Within r2SCAN+U, Cu5O4 in No. 47 is found to have a volumetric mass density of 6.29 g/cm3 and a decomposition energy (negative if stable) of 49 meV/atom.